Calculated properties

Crystal  System  Method  Remark  Hf 4f7/2 core ionization energy (relative to the vacuum level of the surface with no adsorbate, calibrated using one experimental peak) [eV]
a-HfO2 with OH coverage of 6.7 nm⁻²  surface Hf atom (bonded to 7 O, and to Cl of the adsorbate; 3.3 Å below the adsorbate-free surface's top heavy atom) beside intact adsorbed SiMeCl3, at a coverage of 0.84/nm²  PBEsol ΔSCF on r²SCAN+rVV10 geometries  its lab check passed, but had no case like this; one small patch, and a learned potential made the glass; its calibration, in a metal, may not carry over; at best metastable, as a reacted form is lower; a bond of the surface opens; less sure for a transition metal in a compound  20.57